Simulation summary

## ordered Cd₀.₂₅Mg₀.₇₅O [Pm, #6]
MACE-MPA-0 (machine-learned potential) results
lowest optical phonon at the zone centre (negative if imaginary): 84.10 cm⁻¹

## LaScPb [I4/mmm]
PET-OMAD-S (machine-learned potential) results
lowest optical phonon at the zone centre (negative if imaginary): 46.56 cm⁻¹

## NiCu₃Al [R3m, #160]
PET-OMat-S (machine-learned potential) results
lowest optical phonon at the zone centre (negative if imaginary): 75.95 cm⁻¹

## Ti₄PtAl₇ [Pmmm, #47]
EAM (force field) results
lowest optical phonon at the zone centre (negative if imaginary): 59.94 cm⁻¹

## hcp Nb [P6₃/mmc, #194]
LDA results
lowest optical phonon at the zone centre (negative if imaginary): -72.24 cm⁻¹

## Ag₄OI₂ [I4/mmm, #139]
SevenNet-l3i5 (machine-learned potential) results
lowest optical phonon at the zone centre (negative if imaginary): 14.20 cm⁻¹

## ordered W₀.₂₅Mo₀.₇₅S₂ [Imm2, #44]
GFN1-xTB (tight binding) results
remark: doubtful: it relaxed to a cell whose proportions differ from the given one's by over 8%
lowest optical phonon at the zone centre (negative if imaginary): 21.63 cm⁻¹

## MoSeTe [P6₃mc, #186], ε_biax = +1.6% in the (0001) plane, all other strains zero
PBE+D3(BJ) results
lowest optical phonon at the zone centre (negative if imaginary): 28.77 cm⁻¹

## ScAlN2 [P4/mmm], +3% biaxial strain in the (100) plane
GGA-PBE results
lowest optical phonon at the zone centre (negative if imaginary): -145.3 cm⁻¹

## Mg2PdAg [P4/mmm]
GGA-PBE results
lowest optical phonon at the zone centre (negative if imaginary): 94.31 cm⁻¹

## In2TeS [Fmmm]
PET-MAD-S 1.6 (machine-learned potential) results
lowest optical phonon at the zone centre (negative if imaginary): -44.79 cm⁻¹

## zinc-blende Si₀.₅Ge₀.₅, -2% uniaxial strain parallel to [111]
PET-OMAD-S (machine-learned potential) results
lowest optical phonon at the zone centre (negative if imaginary): 405.7 cm⁻¹